Simulation summary

compound; case; theory; remark; result
substitutional Mn at a site 4.4 Å below the W(110) surface; -; rev-vdW-DF2; this method missed its lab check on pure metals; substitution energy (Mn taken from a free Mn atom, W returned to solid W) -3.30 eV
Pt_Ir in the first atomic plane of stepped Ir(211); -; r2SCAN+rVV10 on rescaled rev-vdW-DF2 geometries; the same calculation in rev-vdW-DF2 missed its lab check on pure metals; "substitution energy (Pt taken from solid Pt, Ir returned to solid Ir) -0.62 eV; segregation energy (from the like site 4.6 Å deep, negative if this site is favored) -0.88 eV"
Al substituting for one Si atom at a depth of 1.5 Å in Si-terminated IrSi(011); lattice constants ordered b < a < c; RPBE on rescaled rev-vdW-DF2 geometries; the same calculation in rev-vdW-DF2 missed its lab check on pure metals; "substitution energy (Al taken from solid Al, Si returned to solid Si) 0.32 eV; segregation energy (from the like site 4.5 Å deep, negative if this site is favored) 0.04 eV"
CoSi(100) slab with one Ta atom substituted at the Si site 3.0 Å below its Co/Si-terminated surface; -; rev-vdW-DF2; "this method missed its lab check on pure metals; the clean slab may be magnetic"; substitution energy (Ta taken from solid Ta, Si returned to solid Si) 1.17 eV
Ga-substituted tetragonal WSi2(112) (Si-terminated, one Si → Ga, site depth 0.5 Å); -; RPBE on rescaled rev-vdW-DF2 geometries; the same calculation in rev-vdW-DF2 missed its lab check on pure metals; "substitution energy (Ga taken from gaseous GaH3 minus 3/2 H2, Si returned to solid Si) -1.09 eV; segregation energy (from the like site 4.4 Å deep, negative if this site is favored) -0.66 eV"
As in place of one Al atom 2.4 Å below the Al(111) surface; -; r2SCAN+rVV10 on rescaled rev-vdW-DF2 geometries; the same calculation in rev-vdW-DF2 missed its lab check on pure metals; "substitution energy (As taken from gaseous AsH3 minus 3/2 H2, Al returned to solid Al) -0.07 eV; segregation energy (from the like site 4.7 Å deep, negative if this site is favored) -0.08 eV"
Al in place of one Si atom 4.2 Å below the Si-terminated MnP-type RhSi(011) surface; axes b < a < c; r2SCAN+rVV10 on rescaled rev-vdW-DF2 geometries; the same calculation in rev-vdW-DF2 missed its lab check on pure metals; substitution energy (Al taken from solid Al, Si returned to solid Si) 0.28 eV
substitutional Ni at a site 4.6 Å below the Ru(10-10) surface; -; RPBE on rescaled rev-vdW-DF2 geometries; the same calculation in rev-vdW-DF2 missed its lab check on pure metals; substitution energy (Ni taken from ferromagnetic solid Ni, Ru returned to solid Ru) 0.29 eV
one Sb atom in Ti(0001) (substitutional site, top surface layer); -; RPBE on rescaled rev-vdW-DF2 geometries; "the same calculation in rev-vdW-DF2 missed its lab check on pure metals; magnetic, but relaxed without spin"; substitution energy (Sb taken from gaseous SbH3 minus 3/2 H2, Ti returned to solid Ti) -3.79 eV
B-substituted tetragonal MoSi2(112) (Si-terminated, one Si → B, site depth 4.4 Å); -; r2SCAN+rVV10 on rescaled rev-vdW-DF2 geometries; the same calculation in rev-vdW-DF2 missed its lab check on pure metals; substitution energy (B taken from gaseous BH3 minus 3/2 H2, Si returned to solid Si) 0.87 eV
amorphous Ti47N33O20 with one Ti atom replaced by Ir; average over sites; r2SCAN; "not checked against measurements; a learned potential made the glass"; substitution energy (against bulk Ir and bulk Ti) 3.83 eV
amorphous Zr41Si11N48 with one Zr atom replaced by Rh; average over sites; r2SCAN; "not checked against measurements; a learned potential made the glass"; substitution energy (against bulk Rh and bulk Zr) 2.80 eV
one Pt atom in Mo(110) (substitutional site, top surface layer); -; BEEF-vdW on rescaled rev-vdW-DF2 geometries; the same calculation in rev-vdW-DF2 missed its lab check on pure metals; "substitution energy (Pt taken from solid Pt, Mo returned to solid Mo) -0.95 eV; segregation energy (from the like site 4.4 Å deep, negative if this site is favored) -1.34 eV"
single Ag-for-Co substitution 3.8 Å under the terminating Si plane of CoSi2(111); -; r2SCAN+rVV10 on rescaled rev-vdW-DF2 geometries; "the same calculation in rev-vdW-DF2 missed its lab check on pure metals; the thin clean slab is slightly more stable with its upper planes slid"; substitution energy (Ag taken from solid Ag, Co returned to ferromagnetic solid Co) 2.81 eV
CsCl-type RuSi(110) slab with one Sn-for-Si substitution 4.2 Å below its Ru/Si-terminated surface; -; BEEF-vdW on rescaled rev-vdW-DF2 geometries; the same calculation in rev-vdW-DF2 missed its lab check on pure metals; substitution energy (Sn taken from solid α-Sn, Si returned to solid Si) 2.27 eV
substitutional Ru at a site 4.6 Å below the Pt(111) surface; -; r2SCAN+rVV10 on rescaled rev-vdW-DF2 geometries; the same calculation in rev-vdW-DF2 missed its lab check on pure metals; substitution energy (Ru taken from solid Ru, Pt returned to solid Pt) 0.00 eV
Si-terminated ZrSi2(021) with one Si atom in the surface plane replaced by P; axes c < a < b; r2SCAN+rVV10 on rescaled rev-vdW-DF2 geometries; the same calculation in rev-vdW-DF2 missed its lab check on pure metals; "substitution energy (P taken from gaseous PH3 minus 3/2 H2, Si returned to solid Si) -1.48 eV; segregation energy (from the like site 5.6 Å deep, negative if this site is favored) -0.92 eV"
N-terminated (10-11) surface of epsilon-phase TaN containing one O-on-Ta point defect at a depth of 0.9 Å; optimized geometry has O off its nominal site; rev-vdW-DF2; "this method missed its lab check on pure metals; a host atom moved far off its site; metastable, as the impurity lies over 1 eV lower away from the site"; substitution energy (O taken from gaseous H2O minus H2, Ta returned to solid Ta) 2.43 eV
Al/Ru-terminated RuAl(110) with one outermost Al atom replaced by As; -; RPBE on rescaled rev-vdW-DF2 geometries; the same calculation in rev-vdW-DF2 missed its lab check on pure metals; "substitution energy (As taken from gaseous AsH3 minus 3/2 H2, Al returned to solid Al) -0.65 eV; segregation energy (from the like site 4.2 Å deep, negative if this site is favored) -0.95 eV"
Ga in place of one Pd atom in the top plane of the Pd(100) surface; -; RPBE on rescaled rev-vdW-DF2 geometries; the same calculation in rev-vdW-DF2 missed its lab check on pure metals; "substitution energy (Ga taken from gaseous GaH3 minus 3/2 H2, Pd returned to solid Pd) -3.13 eV; segregation energy (from the like site 3.9 Å deep, negative if this site is favored) 0.10 eV"
NiSi(111) slab with one Cl atom substituted at the Si site 4.9 Å below its Ni/Si-terminated surface; lattice constants ordered b < a < c; r2SCAN+rVV10 on rescaled rev-vdW-DF2 geometries; the same calculation in rev-vdW-DF2 missed its lab check on pure metals; substitution energy (Cl taken from gaseous HCl minus ½ H2, Si returned to solid Si) 3.19 eV
I in place of one Co atom in the top plane of the ferromagnetic Co(0001) surface; optimized geometry has I off its nominal site; BEEF-vdW on rescaled rev-vdW-DF2 geometries; the same calculation in rev-vdW-DF2 missed its lab check on pure metals; "substitution energy (I taken from gaseous HI minus ½ H2, Co returned to ferromagnetic solid Co) -1.03 eV; segregation energy (from the like site 4.0 Å deep, negative if this site is favored) -4.02 eV"
substitutional Mo at the Al site 2.2 Å below the Al/Ir-terminated IrAl(110) surface; -; RPBE on rescaled rev-vdW-DF2 geometries; the same calculation in rev-vdW-DF2 missed its lab check on pure metals; "substitution energy (Mo taken from solid Mo, Al returned to solid Al) 2.44 eV; segregation energy (from the like site 4.4 Å deep, negative if this site is favored) -0.87 eV"
amorphous Ti42C17N41 with one Ti atom replaced by W; average over sites; RPBE on r2SCAN geometries; "not checked against measurements; a learned potential made the glass"; substitution energy (against bulk W and bulk Ti) 2.24 eV